| Formula | Symmetry | Case | Functional | Result | expt. |
|---|---|---|---|---|---|
| CuAuI4 | C2/c | - | DFT (PBE) | theoretical density 5.05 g/cm³; energy relative to competing phases -20 meV atom⁻¹; E_coh 2.09 eV atom⁻¹ | - |
| KNaO | Fddd, #70 | - | DFT (PBE) | theoretical density 2.30 g/cm³; energy relative to competing phases 48 meV atom⁻¹; E_coh 2.75 eV atom⁻¹ | - |
| Li2V2O5(SO4) | P-3, #147 | without spin polarization | r²SCAN+U | theoretical density 2.24 g/cm³ | - |
| HfBe2 | P6_3/mmc, #194 | without spin polarization | r2SCAN meta-GGA | theoretical density 8.57 g/cm³; E_coh 4.75 eV atom⁻¹; DOS(EF) 0.70 per eV per atom | HfBe2 (P6/mmm): density = 8.322 g/cm³ (X-ray density) |